## rhombohedral AlPO4 (No. 161)
HSE06 results
calculated band gap: 7.6 eV
measured: AlPO4 (phase not stated): optical gap 8.1 eV

## monoclinic PbNdMgOsO6 (No. 4)
r²SCAN results
remark: 4f levels left out
calculated band gap: 1.1 eV

## Nb9VO25 (I-4)
r²SCAN+rVV10 results
calculated band gap: 2.5 eV

## monoclinic NiSbAs (No. 9)
HSEsol results
calculated band gap: 0.8 eV

## orthorhombic Al5N6 (No. 44)
HSE06 results
calculated band gap: 1.5 eV

## rhombohedral Ag2Th2N2TeSe (No. 160)
HSE06 results
calculated band gap: 0.9 eV

## MgBe3O4 (Pca21)
HSE06 results
calculated band gap: 6.8 eV

## monoclinic Na15Sn4ReO18F2 (No. 3)
DD-r²SCANH with spin-orbit coupling results
calculated band gap: 2.8 eV

## tetragonal Ag2Mn4GeTe3 (No. 115)
HSE06 results
calculated band gap: 0.0 eV

## orthorhombic BaGe2NbN5 (No. 19)
r²SCAN results
calculated band gap: 2.8 eV

## Y2MoO5(O2) (P21)
r²SCAN+rVV10 results
calculated band gap: 2.7 eV

## triclinic BaIrO4 (No. 1)
HSE06 results
calculated band gap: 1.6 eV

## orthorhombic KNa2LiGe2Si2 (No. 62)
HSE06 results
calculated band gap: 1.5 eV

## orthorhombic Fe2MoO6 (No. 60)
HSE06 results
calculated band gap: 2.9 eV

## orthorhombic RbRaAs (No. 62)
HSE06 results
calculated band gap: 1.1 eV

## K2Se2O7 (C2/c)
HSE06 results
calculated band gap: 5.5 eV